We ran PBE+D3(BJ) on MoNbSSe<sub>3</sub> [P3m1] ((0001) biaxial strain, ε = +1.5%) and found that its lattice parameter along the a axis is 3.372 Å, its c lattice constant is 12.35 Å, its mass per unit volume is 6.249 g/cc, its average nearest-neighbor distance ⟨d<sub>NN</sub>⟩ is 2.528 Å, its minimum first-shell coordination distance d<sub>min</sub> of S is 2.465 Å and its distance from S to its farthest first-shell neighbor is 2.465 Å. When CCrNZr [R3m] (pressure: 5 GPa) is calculated with GGA-PBE, the lattice parameter along the a axis is 3.158 Å, the c lattice constant is 14.68 Å, the mass per unit volume is 6.650 g/cc, the average nearest-neighbor distance ⟨d<sub>NN</sub>⟩ is 2.149 Å and the mean Zr-site bond distance (CN = 6) is 2.259 Å. When RbF [Fm-3m] is calculated with LDA, the lattice parameter along the a axis is 5.467 Å, the mass per unit volume is 4.245 g/cc, the average nearest-neighbor distance ⟨d<sub>NN</sub>⟩ is 2.734 Å, the minimum first-shell coordination distance d<sub>min</sub> of F is 2.734 Å and the distance from F to its farthest first-shell neighbor is 2.734 Å. In experiments on it, a = 5.652 Å (fcc, 298 K) and the density is 3.86 g/cm³ (halite type). When Cd<sub>2</sub>SSe [P3m1] is calculated with GGA-PBE, the lattice parameter along the a axis is 4.278 Å, the c lattice constant is 6.987 Å, the mass per unit volume is 5.035 g/cc and the average nearest-neighbor distance ⟨d<sub>NN</sub>⟩ is 2.593 Å.